First-principles data

Compound & Space group & Case & Method & Remark & Ionization potential [eV] \\
\hline
hexagonal La$_2$O$_3$ (0001) & P-3m1 & 12.4 Å film & r²SCAN+rVV10 & - & 5.83 \\
WTe$_2$ & - & 2D sheet, under +1% of biaxial strain in its plane & LDA & - & 4.95 \\
WSeS & C2/m & 2D sheet, 1 layer & r²SCAN+rVV10 & - & 5.60 \\
ordered MoS$_{0.5}$Se$_{1.5}$ & Pmn2$_1$ & 2D sheet, 2 layers & PBEsol & doubtful & 5.42 \\
InGaSe2 & P63mc & sheet, 3 layers & optB88-vdW & doubtful & 5.89 \\
CdI2-type MgCl$_2$ & - & 2D sheet, 2 layers & LDA & - & 8.59 \\
Bi3SbS2Te4 & Cm & sheet, 2 layers & rVV10 & doubtful & 4.99 \\
InN (110) & F-43m & 14.1 Å film & PBE & - & 5.04 \\